DFT results

Ti2Cr [Cmcm] (-1.5% biaxial strain in (001), no Poisson relaxation) was studied in SevenNet-l3i5 (machine-learned potential), where its energy relative to the unstrained cell equals 8.046 meV/atom and its mean in-plane stress, positive in tension equals -6.021 GPa.

Tl2WO4 [I-42m] was studied in r²SCAN, where its mean electron effective mass equals 0.60 m_e.

InGaN2 [I-42d] was studied in revTPSS, where its volume equals 13.5 Å³/atom.

Within HSE06, Ba2MgIn3 [Cm] (-1.5% (001) biaxial strain) is found to have a calculated band gap of 0.00 eV.